hexagonal niobium silicide NbSi2 (space group P6222), Ta replacing Si (TaSi) by optB86b-vdW on r2SCAN geometries (remark: not checked against measurements) → solution energy of Ta relative to bulk Ta and bulk Si 1.96 eV
an extra Ni atom in organosilicate glass (SiCOH) with CH2 as a quarter of its bridges, charge +1, Fermi level at mid-gap, mean over cells' lowest sites by PBEsol on r2SCAN geometries (remark: not checked against measurements; the glass is a bond-switching model) → E_sol vs. bulk Ni 3.44 eV, solution energy (atomic Ni reference) -2.01 eV